When Co2 Mg1 O3 [P3̄m1, #164] is calculated with r²SCAN+U, the largest atomic moment is 2.60 μB, the magnetisation is 0.00 T and the lead of parallel spins over the best other order is -37 meV per magnetic atom.